compound	theory	Ec(Ge0.875Sn0.125) - Ec(Ge0.90625Sn0.09375) [eV]	Ev(Ge0.90625Sn0.09375) - Ev(Ge0.875Sn0.125) [eV]	calculated band gap Eg of Ge0.90625Sn0.09375 [eV]
Ge1−xSnx (x = 0.09375)–Ge1−xSnx (x = 0.125) heterointerface, coherently strained to (001)-oriented Ge	HSE06 + SOC	-0.0190	-0.0567	0.459